First-principles data

* ferroelectric orthorhombic (Pca2_1) Hf₀.₅Zr₀.₅O₂(001) sandwiched between short-circuited Si-terminated CoSi₂(001) electrodes, 8 cation planes thick, ordered alloy, fluorite-type CoSi2 strained to fit the film, abrupt single-domain model, polarization counted from cubic fluorite, with 1/2 O removed and 1/2 N added for each outermost cation at its top interface, polarized toward the top interface: PBEsol with a finer k-mesh on r2SCAN+rVV10 geometries (remark: not checked against measurements; the electrode is strained by up to 5.1%; includes any change in the interface's reconstruction) energy change from the stoichiometric interface (relative to O2 and N2 at 0 K, uncorrected) 3.21 eV per O replaced